Computed values

Ba-doped m-HfO2 (P21/c), 6.25 cat% Ba, with 3.12% compensating O vacancies, clamped to the polar phase's (111) plane at 0% biaxial strain, in its own lowest orientation, one quasi-random Hf30Ba2O62 cell by r2SCAN+rVV10 (remark: the monoclinic phase is strongly distorted) → effective CN of Ba 6.6, d_mean(Ba), bond length 2.611 Å, effective CN of Hf 6.1, d_mean(Hf), bond length 2.108 Å, effective CN of O 3.1, d_mean(O), bond length 2.112 Å
polar orthorhombic (Pca21) Hf0.5Zr0.5O2 with Ba on 6.25% of the cation sites and W on 6.25% of the cation sites, stress-free, one quasi-random Hf14Zr14Ba2W2O64 cell by r2SCAN+rVV10 → effective CN of Ba 7.0, d_mean(Ba), bond length 2.513 Å, effective CN of Hf 6.3, d_mean(Hf), bond length 2.122 Å, effective CN of Zr 6.5, d_mean(Zr), bond length 2.145 Å